Calculated properties

| Crystal | Symmetry | Case | Method | Remark | T for full site disorder (MLIP-based CE) [K] |
|---|---|---|---|---|---|
| BiSrBa | No. 139 | pair: Ba Sr | PET-MAD, in a cluster expansion on structures that the potential relaxed and DFT didn't | or higher | 4000 |
| Zr5InSb2 | I4/mcm | pair: In Sb | PET-MAD, in a cluster expansion on structures that the potential relaxed and DFT didn't | or higher | 4000 |
| Al₂Zn₂La | No. 139 | pair: Al Zn | PET-MAD, in a cluster expansion on structures that the potential relaxed and DFT didn't | or higher | 4000 |
| Ga₃Mo₂Ti₃H | No. 193 | pair: Mo Ti | PET-OMATPES, in a cluster expansion on structures that the potential relaxed and DFT didn't | or higher | 4000 |